Simulation summary

Within r2SCAN, GaOZr3 (#63) is found to have an elongation of the Wulff shape of 1.11, an ECS flatness of 1.07, a surface area fraction of the dominant form on the equilibrium crystal shape of 33 %, a weighted surface energy γ̄ (Wulff shape) of 1.75 J m⁻², a ΔE_f (5 nm particle) of -1.267 eV/atom and a sphericity (Wulff construction) of 0.94. Within r2SCAN, Co7Pt (Fm-3m) is found to have an elongation of the Wulff shape of 1, an ECS flatness of 1, a weighted surface energy γ̄ (Wulff shape) of 2.24 J m⁻², a ΔE_f (5 nm particle) of 0.194 eV/atom and a sphericity (Wulff construction) of 0.95. GeO5Sc2 (#15) was studied in r2SCAN, where its elongation of the Wulff shape equals 1.07, its ECS flatness equals 1.09, its surface area fraction of the dominant form on the equilibrium crystal shape equals 30 %, its weighted surface energy γ̄ (Wulff shape) equals 1.21 J m⁻², its ΔE_f (5 nm particle) equals -2.994 eV/atom and its sphericity (Wulff construction) equals 0.92. AuCo2Ge4 (#166) was studied in r2SCAN, where its elongation of the Wulff shape equals 1.1, its ECS flatness equals 1, its surface area fraction of the dominant form on the equilibrium crystal shape equals 40 %, its weighted surface energy γ̄ (Wulff shape) equals 1.12 J m⁻², its ΔE_f (5 nm particle) equals 0.123 eV/atom and its sphericity (Wulff construction) equals 0.95. 3R-tantalum disulfide (#160) was studied in rev-vdW-DF2, where its elongation of the Wulff shape equals 1, its ECS flatness equals 4.85, its surface area fraction of the dominant form on the equilibrium crystal shape equals 51 %, its weighted surface energy γ̄ (Wulff shape) equals 0.43 J m⁻², its ΔE_f (5 nm particle) equals -1.029 eV/atom and its sphericity (Wulff construction) equals 0.64. Within r2SCAN+rVV10, Ga3Ge6Hf6SiTe2 (#44) is found to have an elongation of the Wulff shape of 1.03, an ECS flatness of 4.86, a surface area fraction of the dominant form on the equilibrium crystal shape of 72 %, a weighted surface energy γ̄ (Wulff shape) of 0.68 J m⁻², a ΔE_f (5 nm particle) of -0.454 eV/atom and a sphericity (Wulff construction) of 0.62. Within r2SCAN, Ge16Sc13 (#65) is found to have an elongation of the Wulff shape of 1.06 and a surface area fraction of the dominant form on the equilibrium crystal shape of 94 %. Magnéli phase O9V5 (#2) was studied in r2SCAN, where its elongation of the Wulff shape equals 1.28, its ECS flatness equals 1.04, its surface area fraction of the dominant form on the equilibrium crystal shape equals 25 %, its weighted surface energy γ̄ (Wulff shape) equals 1.10 J m⁻², its ΔE_f (5 nm particle) equals -2.579 eV/atom and its sphericity (Wulff construction) equals 0.91. Within r2SCAN+rVV10, hcp magnesium is found to have an elongation of the Wulff shape of 1, an ECS flatness of 1.07, a surface area fraction of the dominant form on the equilibrium crystal shape of 48 %, a weighted surface energy γ̄ (Wulff shape) of 0.79 J m⁻², a ΔE_f (5 nm particle) of 0.138 eV/atom and a sphericity (Wulff construction) of 0.94. As measured, Mg (P63/mmc) has a mean surface energy of 0.79 J/m². UReB4 (Pbam) was studied in r2SCAN, where its elongation of the Wulff shape equals 1.01, its ECS flatness equals 1.02, its surface area fraction of the dominant form on the equilibrium crystal shape equals 36 %, its weighted surface energy γ̄ (Wulff shape) equals 2.62 J m⁻², its ΔE_f (5 nm particle) equals -0.363 eV/atom and its sphericity (Wulff construction) equals 0.95. Within r2SCAN, Fe2InRe (#63) (remark: with most of the surface rearranged) is found to have an elongation of the Wulff shape of 1, a surface area fraction of the dominant form on the equilibrium crystal shape of 82 % and a weighted surface energy γ̄ (Wulff shape) of 0.51 J m⁻². Within r2SCAN+rVV10, O20Sr5Ta6 (#2) is found to have an elongation of the Wulff shape of 1.09, an ECS flatness of 1.86, a surface area fraction of the dominant form on the equilibrium crystal shape of 40 %, a weighted surface energy γ̄ (Wulff shape) of 1.05 J m⁻², a ΔE_f (5 nm particle) of -3.224 eV/atom and a sphericity (Wulff construction) of 0.84.